(101) face of alpha-cristobalite SiO2 carrying 4.9 hydroxyls per square nanometre as single silanols, surface O atom (bonded to H and Si, and to Hf of the adsorbate; 0.1 Å above the adsorbate-free surface's top heavy atom) beside the adsorbed product of the step O-H* + Hf(NEtMe)4 → O-Hf(NEtMe)3* + HNEtMe, at a coverage of 0.61/nm²
functional: r2SCAN+rVV10
remark: the product may have lower forms
bond distance R(O–H): 0.97 Å
bond distance R(O–Si): 1.65 Å
O–Hf bond length to the adsorbate: 2.53 Å

amorphous indium gallium zinc oxide with an atomic ratio of In:Ga:Zn = 1:1:2, H on metal at an O vacancy holding two H (charge 0)
functional: DFT (r2SCAN)
remark: such values missed their lab check, which had only other elements; a learned potential made the glass; some sites include a lasting rearrangement of the glass
²H nuclear quadrupole coupling constant C_Q (mean absolute value, 10 sites): 0.067 MHz
unsigned quadrupolar coupling C_Q of the ²H nucleus, lowest value among 10 sites: 0.051 MHz
maximum magnitude of the ²H quadrupolar coupling constant C_Q over 10 sites: 0.087 MHz
1σ dispersion in the magnitude of C_Q (e²qQ/h) for ²H over 10 sites: 0.011 MHz

gaseous HfCl2Br, name: bromodichlorohafnium
functional: ωB97X-D3(BJ)
net Hirshfeld charge on the Hf atom: 0.54 e
Hirshfeld net atomic charge on each chlorine: -0.19 e
net Hirshfeld charge on the Br atom: -0.17 e
net Hirshfeld spin population at the Hf site: 0.95
Hirshfeld ρs per Cl atom: 0.02
net Hirshfeld spin population at the Br site: 0.02

Al(CH3)Cl on the (0001) surface of ruthenium
functional: rev-vdW-DF2
remark: some starts fell apart, so it may be short-lived
Bader charge on the adsorbate (net): 0.59 e
adsorbate-induced work function change, one adsorbate per 1.02 nm²: -0.15 eV
highest-frequency harmonic mode of the adsorbate: 3026 1/cm

Pt [Fm-3m], H migration by the interstitial mechanism, no tunneling, under 1 bar of H2, as if the solution stayed dilute and no compound formed
functional: RPBE + harmonic transition-state theory on rescaled r2SCAN geometries and vibrations
remark: the same calculation in r2SCAN missed its lab check on activation energies; run without spin, though r2SCAN would give the crystal moments; rough, as the barrier is comparable to kT
common logarithm of the permeability coefficient in atoms per metre per second at 100 °C: 9.7
common logarithm of the permeability coefficient in atoms per metre per second at 400 °C: 14.0
common logarithm of the permeability coefficient in atoms per metre per second at 800 °C: 16.0

bare α-Al2O3(0001), band of the antisymmetric C-H stretch of CH3 bonded to Si (the higher in wavenumber of 2 such; 3 modes per cell) at the reacting site after the step SiMe3(NMe2) → SiMe3* + NMe2*, 1.4 nm² cell
functional: r2SCAN+rVV10
remark: the product may have lower forms
avg. bond length (stretching bonds): 1.089 Å
Cartesian interatomic force constant along the bond: 31.2 eV/Å²

atomically adsorbed chlorine on bare β-Si3N4(10-10), surface coverage 0.76 /nm²
functional: r2SCAN+rVV10
minimum Cl-Si distance between adsorbate Cl and surface Si: 2.04 Å

fcc Ir(100) with a Cl coverage of 4.2 atoms/nm², randomly deposited and annealed, mean over 2 configurations, 118 Å² surface unit cell
functional: DFT (r2SCAN)
remark: not checked against measurements
share of surface-reflected electrons that conserve k∥: 0.49
share of reflected electrons that change band: 0.39

m-ZrO2, native O interstitial (O_i), charge -1, spin 1/2, about C1 symmetry, nucleus: O with 2 O at 2.04 to 2.32 Å and 3 Zr at 2.11 to 2.36 Å, part of the defect and with the most spin
functional: hybrid DFT (HSE06)
remark: this charge is never the stable one
¹⁷O Fermi contact term: -56.9 MHz
oxygen-17 anisotropic hyperfine constant b, defined by A∥ = a + 2b: -96.9 MHz
nuclear quadrupole coupling constant of ¹⁷O: -8.64 MHz
electric field gradient asymmetry parameter: 0.25
local spin population from Voronoi analysis: 0.600 electrons
spin-up minus spin-down s occupation in the atom's PAW sphere: 0.011 electrons

diamond cubic Si, Fe substitutional (FeSi), lowest-energy configuration for each charge state
functional: hybrid DFT (HSE06)
relaxation volume of the defect with charge +1, electron chemical potential at the VBM: 2.0 Å^3
defect relaxation volume in charge state +1 at EF = E_CBM: -0.9 Å^3
minimum dE_f/dε over defect orientations for biaxial tensile strain in the (001) plane, q = +1, EF at the VBM: -60 meV/%
upper bound over defect orientations of the formation energy change per unit tensile biaxial strain in the (001) plane, charge +1, Fermi level at VBM: 75 meV/%
rate of change of the formation energy with uniaxial-stress tensile strain along [110], q = +1, Fermi energy at the valence band edge, lowest value over orientations: -28 meV/%
strain coefficient of the formation energy (tension positive) for uniaxial loading along [110] with free lateral relaxation, most positive over orientations, charge +1, Fermi level at EV: 35 meV/%

Rh [Fm-3m, cubic], free-standing 1.76 nm thick (111) film, slab of 8 atomic layers, ordered O adlayer (8 atoms/nm²) on the top surface
functional: RPBE on rescaled r2SCAN geometries
remark: not checked against measurements; for the clean film: the relaxation wasn't fully converged
E_ads per O atom (vs. ½ O2, negative = exothermic, ZPE excluded): -1.56 eV

bare Mo(110) surface, ordered monolayer of the phosphonic acid C6H7O3P (R-PO(OH)2 → RPO3H* + ½ H2, R = phenyl), surface density 4.77 molecules per nm², 2 in each cell
functional: rev-vdW-DF2
remark: this kind of calculation missed its lab check
d_SAM (top uncoated-surface atom to top adsorbate atom, excl. H): 7.3 Å

monoclinic HfO2 [P21/c], interstitial W, charge -1, spin 1/2, about C1 symmetry, nucleus: O with 4 Hf at 2.15 to 2.30 Å and 1 W at 2.28 Å, 2.28 Å from the atom with the most spin
functional: hybrid DFT (HSE06)
¹⁷O Fermi contact term: -7.03 MHz
oxygen-17 anisotropic hyperfine constant b, defined by A∥ = a + 2b: -1.57 MHz
nuclear quadrupole coupling constant of ¹⁷O: -2.16 MHz
electric field gradient asymmetry parameter: 0.77
local spin population from Voronoi analysis: 0.028 electrons
spin-up minus spin-down s occupation in the atom's PAW sphere: 0.001 electrons

amorphous indium gallium zinc oxide with an atomic ratio of In:Ga:Zn = 1:4:1, O atom (bonded to 2 Ga and 1 Zn; 2.76 Å from the defect) at an O vacancy holding one H (charge -1; as H on metal; the missing O was bonded to 1 In and 2 Ga; nearest metals Ga at 1.4 Å, In at 1.9 Å, Ga at 2.1 Å, In at 3.4 Å and Ga at 3.5 Å)
functional: DFT (r2SCAN)
remark: such values missed their lab check; a learned potential made the glass; metals trap two of the electrons, and in HSE06 such forms are almost never as stable as charge +1
¹⁷O quadrupole coupling constant (C_Q): 6.16 MHz
quadrupolar asymmetry parameter ηQ: 0.38

gas-phase reaction SiH2I2 → SiHI2 + H
functional: a collision-limit estimate on CCSD(T)//PBE0-D3(BJ) with Lindemann falloff
remark: not checked against measurements
log k upper limit (base 10, k in s⁻¹) at 300 °C and 100 Pa N2: -18.2

interstitial Cu in amorphous CaMgSi2O6, in charge state +1, mean value across supercells
functional: HSE06 on r2SCAN geometries
remark: not checked against measurements; a learned potential made the glass
Em (10 Å, from lowest-energy site): 1.45 eV

amorphous InGaZnO4 (cooled at 3 K/ps), Zn atom (bonded to 4 O; 3.62 Å from the defect) at an O vacancy (charge 0; the missing O was bonded to 1 In, 1 Ga and 2 Zn; nearest metals Ga at 1.5 Å, Zn at 1.5 Å, In at 2.2 Å, Zn at 2.5 Å and Zn at 3.6 Å)
functional: HSE06 on r2SCAN geometries
remark: such values missed their lab check; a learned potential made the glass
zinc-67 quadrupolar coupling C_Q: 31.3 MHz

polar orthorhombic (Pca21) HfO2 with Sn on 6.25% of the cation sites and uncompensated vacancies on 3.12% of the O sites, stress-free, one quasi-random Hf30Sn2O62 cell
functional: DFT (PBEsol)
remark: not checked against measurements
BH: 190 GPa
GH: 101 GPa

TiN (100), bare, reaction [C4H9S]* + Mo(C6H6)2 → [C4H9S]Mo(C6H6)* + C6H6 at a full inhibitor layer of butanethiol (bound by BuSH → C4H9S* + ½ H2; 5.6 per nm²), supercell area 1.78 nm², p_gas = 10 Pa
functional: transition-state theory on rev-vdW-DF2//r2SCAN+rVV10
remark: not checked against measurements; a structure isn't fully relaxed; from a constrained structure, not a true saddle; its electronic state is in doubt; the reference layer relaxed to a lower form; with estimated vibrations
log10 of the reactive uptake coefficient at 250 °C: -58.9

an adlayer of N(CH3)2 on Si-terminated hexagonal MoSi2(10-11), 1.07 nm² cell
functional: rev-vdW-DF2
remark: not checked against measurements; the surface itself rearranges; at best metastable in rev-vdW-DF2; may be far too high, as forms that rebuild the surface were set aside
ΔEf per adsorbate at θ = 7.5 nm⁻² (ref. CH4(g), NH3(g), H2(g)): 2.45 eV

amorphous Ta2O5 surface bearing 4.7 OH groups per nm², reaction [C2H5O]* + MoO2Cl2 → Cl* + [C2H5O]MoO2Cl at a full inhibitor layer of ethanol (bound by EtOH + OH* → C2H5O* + H2O; 4.7 per nm²), less one molecule per cell,, supercell area 1.27 nm², p_gas = 10 Pa
functional: transition-state theory on r2SCAN+rVV10
remark: not checked against measurements; no saddle was found; one patch of a glass that a learned potential made; the products lie above the transition state; the slab has a lower form; with estimated vibrations
log10 of the reactive uptake coefficient at 400 °C: -0.4

perovskite CaTiO3 with 1 Sc for Ti and 1 Nb for Ti in 8 formula units, lowest arrangement found, stress-free, space group P1, pseudocubic axes a ≤ b ≤ c
functional: DFT (LDA)
remark: not checked against measurements
cell parameter a: 3.786 Å
b-axis lattice constant: 3.803 Å
c-axis length: 3.803 Å
formula-unit volume: 54.74 Å^3
mean angle subtended at a shared anion by adjacent octahedral cations: 151.4 °
maximum deviation of the cell angles from 90°: 1.5 °

tetragonal (P42/nmc) HfO2:Be with Be at a cation-site fraction of 9.38% and compensating V_O at an O-site fraction of 4.69%, unstressed, disorder represented by a single Hf29Be3O61 quasirandom cell
functional: DFT (PBEsol)
remark: not checked against measurements; the tetragonal cell is distorted, and is tetragonal only on average
ε∞ (mean): 4.83

(0001)-cut slab of B4 (wurtzite, P63mc) ZnO with 2 cationic layers and vacuum on both sides, (2×2) cell, F⁻(ads) on the + face, H⁺(ads) on the − face, 2 of each per 36 Å²
functional: r2SCAN+rVV10
remark: not checked against measurements
E_surf (mean of both faces, relative to the crystal and free HF at 0 K): 0.42 J/m2
energy with respect to bulk wurtzite (P63mc) and gas-phase HF at 0 K: 234.7 meV per cation